First-principles data

- NiAs-type TiSe (P63/mmc), Al substituting for Ti, 1 in 18: MS1 (remark: doubtful: it includes the strain energy of another functional's geometry) substitutional energy 2.4 eV
- Cd2ZnS3 (P63mc), Al substituting for Zn, 1 in 6: MACE-MPA-0 (machine-learned potential) substitutional energy -0.2 eV
- MgZn2O3 (Pm), Hg substituting for Zn (site 4 of 4), 1 in 16: r2SCAN substitutional energy 3.0 eV
- Zr2NiAl8 (P4/mmm), Mn substituting for Ni, 1 in 4: r2SCAN (remark: doubtful) substitutional energy 1.2 eV
- MgHf4InC2 (P-6m2), Hg substituting for In, 1 in 4: HSE06 substitutional energy 0.4 eV
- rock salt NpN, titanium replacing neptunium, substitution level 1/16: PBEsol substitutional energy -1.2 eV
- monoclinic La2NiCuGe4 (C2), lead replacing germanium (site 2 of 4), substitution level 1/16: PBEsol substitutional energy 1.1 eV
- TiCu3Al2 (P63/mmc), Si substituting for Al, 1 in 12: r2SCAN substitutional energy 0.3 eV
- hexagonal RbLiCrO4 (P6_3), sulfur replacing oxygen (5-fold site), substitution level 1/24: r2SCAN+rVV10 substitutional energy 2.6 eV
- YScIn2N4 (P21/m), Sr substituting for Y, 1 in 4: r2SCAN substitutional energy 3.8 eV
- orthorhombic Nb5Si3 (Fmmm), gold replacing niobium (11-fold site), substitution level 1/20: r2SCAN+SOC (remark: doubtful: it includes the strain energy of another functional's geometry) substitutional energy 2.4 eV
- 1T-TiTe2 (P-3m1), Se substituting for Te, 1 in 18: PET-OMat-S (machine-learned potential) (remark: doubtful: it includes the strain energy of another functional's geometry) substitutional energy -0.6 eV
- A15 V3Si, nickel replacing vanadium, substitution level 1/24: PET-OMat-S (machine-learned potential) substitutional energy 0.2 eV
- tetragonal WMo2Al (P4_2/mmc), rhenium replacing tungsten, substitution level 1/8: PBEsol substitutional energy -0.2 eV
- EuPt2 (Fd-3m), Co substituting for Pt, 1 in 16: SevenNet-l3i5 (machine-learned potential) substitutional energy 1.2 eV
- orthorhombic CdPtRh2O6 (Cmmm), fluorine replacing oxygen (2-fold site), substitution level 1/24: PBEsol substitutional energy -1.0 eV
- monoclinic CsRbAg2HfSe4 (P2), tantalum replacing hafnium, substitution level 1/4: r2SCAN+D3(BJ)-ATM substitutional energy 2.8 eV
- LiCuAl2Se4 (I-4), Pb substituting for Li, 1 in 8: r2SCAN+SOC (remark: doubtful) substitutional energy 4.4 eV
- triclinic KGeTe3 (P-1), barium replacing potassium, substitution level 1/6: PET-MAD-S 1.6 (machine-learned potential) substitutional energy -1.8 eV
- orthorhombic Sr2AgGa4Ge3 (C222), silicon replacing gallium (site 2 of 3), substitution level 1/12: PBEsol substitutional energy 0.6 eV
- ScCuSnSe2Te (Cmcm), Ga substituting for Sn, 1 in 6: BEEF-vdW (remark: doubtful: it includes the strain energy of another functional's geometry) substitutional energy -0.1 eV
- Ag3VTe4 (Pmn21), I substituting for Te (site 3 of 3), 1 in 16: PBEsol substitutional energy -0.3 eV
- BaLa2PdO5 (P4/mbm), In substituting for Pd, 1 in 4: r2SCAN+rVV10 substitutional energy 0.9 eV
- orthorhombic La2MnIr4As3 (C222), lead replacing arsenic (4-fold site), substitution level 1/9: PET-OMat-S (machine-learned potential) (remark: not the ground state) substitutional energy 1.8 eV